We ran ωB97X-D3(BJ) on the reactant-side complex (gas-phase ligand exchange, RhCl3 + GeH4 → RhHCl2 + GeH3Cl) (singlet) and found that its Rh-Cl distance (bond that the reaction breaks) is 2.22 Å, its Rh-Cl Mayer bond order (bond that the reaction breaks) is 1.02, its Ge-H distance (bond that the reaction breaks) is 1.64 Å, its Ge-H Mayer bond order (bond that the reaction breaks) is 0.61, its Rh-H distance (bond that the reaction forms) is 1.86 Å and its Rh-H Mayer bond order (bond that the reaction forms) is 0.31.

When the reactant complex of the gas-phase ligand exchange RhCl(CO)2 + GeH4 → RhH(CO)2 + GeH3Cl (singlet) is calculated with ωB97X-D3(BJ), the Rh-Cl distance (bond that the reaction breaks) is 2.31 Å, the Rh-Cl Mayer bond order (bond that the reaction breaks) is 0.75, the Ge-H distance (bond that the reaction breaks) is 1.67 Å, the Ge-H Mayer bond order (bond that the reaction breaks) is 0.52, the Rh-H distance (bond that the reaction forms) is 1.70 Å and the Rh-H Mayer bond order (bond that the reaction forms) is 0.43.